At the r2SCAN+rVV10 level, the (0 0 1) surface of CaRu2As2 (I4/mmm) shows a work function of 2.08 eV.

At the r2SCAN+rVV10 level, the (0 0 1) surface of MgMo4B4 (P-4m2) shows a work function of 2.80 eV.

According to DFT (PBE), the (1 1 1) surface of L12 Ni3Al has a work function of 4.80 eV.

At the r2SCAN meta-GGA level, the (1 1 0) surface of BeZnGa6As8 (F-43m) (another cut) shows a work function of 4.79 eV.

According to DFT (PBE), the (1 0 1) surface of CsRh2Se2 (I4/mmm) has a work function of 3.58 eV.

According to r2SCAN+rVV10, the (1 1 1) surface of Ti2RuPd (Fm-3m) has a work function of 3.91 eV.

At the r2SCAN meta-GGA level, the (1 0 3) surface of tetragonal LaPt2Ge2 shows a work function of 3.97 eV.

According to r2SCAN meta-GGA, the (010) surface of LaNiIn4 (Cmcm) (no spin) has a work function of 4.05 eV.

According to r2SCAN meta-GGA, the (10-12) surface of PmPdAs (P63/mmc) has a work function of 3.55 eV.

At the r2SCAN meta-GGA level, the (3 0 1) surface of RhPtGe (Pnma) shows a work function of 4.87 eV.

At the r2SCAN+rVV10 level, the (1 1 2) surface of Ta2Si (I4/mcm) shows a work function of 4.16 eV.

At the r2SCAN+rVV10 level, the (1 0 -1) surface of La2C2Te (P21/c) shows a work function of 2.91 eV.

According to r2SCAN meta-GGA, the (01-15) surface of CoAuO2 (R-3m) (no spin) has a work function of 5.14 eV.

According to r2SCAN+rVV10, the (1 0 1) surface of NbRh (P4/mmm) has a work function of 4.65 eV.

At the DFT (PBE) level, the (01-12) surface of SrNb2CN2 (P-3m1) shows a work function of 2.33 eV.

According to r2SCAN meta-GGA, the (1 0 0) surface of Ir2BeAl (Fm-3m) has a work function of 4.46 eV.

According to r2SCAN meta-GGA, the (1 1 5) surface of Zr2Ir9Pt4Al5 (P4/mmm) has a work function of 5.01 eV.

At the r2SCAN+rVV10 level, the (0 0 1) surface of Zr2VAs2 (I4/mmm) shows a work function of 4.36 eV.

At the r2SCAN meta-GGA level, the (1 0 0) surface of LaNiBi2 (P4/nmm) (no spin) shows a work function of 3.63 eV.

At the DFT (PBE) level, the (3 1 1) surface of NaCl-type CeTe shows a work function of 3.39 eV.

According to r2SCAN meta-GGA, the (11-1) surface of Sr2Pd2In (C2/c) has a work function of 2.94 eV.

At the r2SCAN meta-GGA level, the (11-22) surface of TbPtP (P-6m2) shows a work function of 3.82 eV.

According to r2SCAN meta-GGA, the (1 0 3) surface of SrNi2B2 (I4/mmm) (no spin) has a work function of 3.46 eV.

At the DFT (PBE) level, the (1 0 0) surface of LiBaPdGe (P21/m) shows a work function of 2.55 eV.

At the r2SCAN meta-GGA level, the (1 1 -1) surface of Sr2Pt2In (C2/c) shows a work function of 2.95 eV.

At the DFT (PBE) level, the (100) surface of TlSe (Fm-3m) shows a work function of 4.89 eV.

At the r2SCAN meta-GGA level, the (1 1 0) surface of Au2ZrSn (Fm-3m) shows a work function of 4.56 eV.

At the r2SCAN+rVV10 level, the (2 0 1) surface of CaThIr (Pnma) shows a work function of 2.87 eV.

According to r2SCAN meta-GGA, the (1 0 1) surface of SrNi2B2C (I4/mmm) (no spin) has a work function of 1.91 eV.

At the r2SCAN+rVV10 level, the (0 0 1) surface of Ca3Y8N9H2 (C2/m) shows a work function of 2.49 eV.

At the r2SCAN meta-GGA level, the (112) surface of CaSi2 (I41/amd) shows a work function of 3.96 eV.

At the r2SCAN meta-GGA level, the (1 0 0) surface of PdPtIn (C2/m) shows a work function of 4.43 eV.